Simulation summary

RPBE on r²SCAN geometries run on TiAlN2 [I41/amd], Zn on Al's site, an ordered alloy (remark: not checked against measurements) finished: Zn impurity formation energy, referenced to bulk Zn and bulk Al = 2.30 eV
optB86b-vdW on r²SCAN geometries run on MoN [Pnma], interstitial Ru (remark: not checked against measurements; the perfect host can distort, which makes this less sure) finished: impurity formation energy of Ru with μ_Ru = E_bulk(Ru) = 6.91 eV
r2SCAN meta-GGA run on trinickel aluminide (Ni3Al) [#221], C bound to the Al vacancy, C neighboring 6 Ni, incl. Al vacancy formation, μ_C from CH4 with H2 as product, μ_Al from pure Al (remark: not checked against measurements; run without spin, though r2SCAN would give the crystal moments) finished: dissolution energy neglecting zero-point vibrations = 4.64 eV, ZPE-corrected solution energy = 4.10 eV
rev-vdW-DF2 on r²SCAN+rVV10 geometries run on porous organosilicate glass (SiCOH) with two methyl groups to three Si (modelled as Si27C18O45H54), one NH3 molecule, at one cell's lowest site, centred 2.77 Å from the nearest atom of the undisturbed glass, closest contact H to O 2.31 Å (remark: not checked against measurements; the glass is a bond-switching model) finished: incorporation energy relative to the isolated gas species (negative if bound) = -0.42 eV